Simulation summary

Calculations on the recoil ejection of Cu from the surface of H/Cu(111) at a coverage of 6.1 atoms/nm² (outward normal kick, Cu site with 9 Cu-Cu and 2 Cu-H bonds to the surface, 0.94 Å down from the uppermost atom, 0.66 nm² surface cell at 0 K) with r²SCAN yield a mean length of its Cu-Cu bonds to the surface before the kick of 2.55 Å, a ⟨d(Cu-H)⟩ to the surface before the kick of 1.73 Å, an initial Bader charge of the Cu recoil atom of 0.17 e, a mean Bader charge ⟨q_Cu⟩ of its bonding partners before the recoil of 0.05 e and a mean Bader charge ⟨q_H⟩ of its bonding partners before the recoil of -0.27 e.